Computed values

hybrid DFT (HSE06) predicts that Ga2Al2As2O9 (Pbam) has a computed energy gap of 5.00 eV.